When SrRu2Te5 in Pmn21, no. 31 is calculated with r2SCAN (remark: the magnetic order is undecided), the maximum local magnetic moment is 0.30 μB, the magnetization is 0.03 T, the magnitude of the spin polarisation P at the Fermi energy is 25 % and the ferromagnetic stabilization energy relative to the lowest competing magnetic order is 0.0 meV per magnetic atom.
We ran r2SCAN+rVV10 on PtO(SO4) in P21/c, no. 14 and found that its formation energy is -0.94 eV per atom.
We ran r2SCAN on PdTe2 in R-3m, no. 166 and found that its shear modulus is 13 GPa and its Young's modulus of elasticity is 35 GPa.
When Sr2SnC3 in Fmmm, no. 69 is calculated with r2SCAN+rVV10 (remark: the magnetic order is undecided), the maximum local magnetic moment is 0.06 μB, the magnetization is 0.02 T and the magnitude of the spin polarisation P at the Fermi energy is 2 %.
When ZrCO4 in I-42m is calculated with r2SCAN+rVV10, the net magnetic moment μ is 0.00 μB per atom.
When YVCo3 in P-3m1 is calculated with r2SCAN (remark: the magnetic order is undecided), the maximum local magnetic moment is 1.88 μB, the magnetization is 0.33 T and the magnitude of the spin polarisation P at the Fermi energy is 2 %.
When Fe2O3 in C2/m, no. 12 is calculated with r2SCAN+U, the magnetisation with non-collinear order allowed is 0.30 T and the net moment per magnetic atom from an unconstrained noncollinear calculation is 0.72 μB.
When Rh2As in Fm-3m (start: r²SCAN) is calculated with G₀W₀@r2SCAN, the G0W0 electron lifetime at 2 eV is 11.3 fs, the electron inelastic mean free path λ at 2 eV in the G0W0 approximation is 7.1 nm, the G0W0 quasiparticle lifetime of holes 2 eV below the Fermi level is 5.4 fs, the G0W0 hole inelastic mean free path at 2 eV is 1.6 nm and the electron inelastic mean free path λ at 5 eV in the G0W0 approximation is 2.2 nm.